Computed values

At the r2SCAN level, substitutional Cl on the Al site at the Σ5(210)[001] symmetric tilt grain boundary of CsCl-type NiAl (1.36 solute atoms per nm²) shows a shortest Cl–Ni interatomic distance of 2.23 Å, a Bader charge on the chlorine solute of -0.62 e and a grain boundary expansion relative to the clean boundary, measured along the boundary normal of 0.05 Å.